Simulation summary

rVV10 gives C₆H₃F₃ in C2/c (P = 6 GPa) a m_e* of 2.78 m_e.